DFT results

In2GaAl3P6 (P3m1, #156) | DFT-LDA | calculated band gap: 0.97 eV
NbTiC2 (R-3m, #166) | DFT (PBEsol) | calculated band gap: 0.00 eV